1. 4H-SiC, V(Si) center, 4H polytype, charge -3, spin 1/2, on the quasi-cubic site of Si, about Cs symmetry, nucleus: C with 4 Si at 1.87 to 1.91 Å, 3.15 Å from the atom with the most spin: r2SCAN on HSE06 geometries (remark: rough, as it's sensitive to the k-mesh; in a test radical the isotropic part was over 25% off the all-electron value) A_iso(¹³C) -3.89 MHz, anisotropic ¹³C HFC A_aniso (A∥ = A_iso + 2A_aniso) 2.40 MHz